Simulation summary

[r2SCAN meta-GGA] Hf2Zr2CuAu [P4/mmm]: shear modulus = 53 GPa, Young's modulus = 141 GPa
[r2SCAN+rVV10] Sr2AuTe [Cmcm]: shear modulus = 18 GPa, Young's modulus = 46 GPa
[r2SCAN meta-GGA] Au3Ge2Si3P6 [I-43m]: shear modulus = 47.1 GPa, Young's modulus = 121 GPa
[r2SCAN meta-GGA] BaRh2B2 [I4/mmm]: shear modulus = 55 GPa, Young's modulus = 139 GPa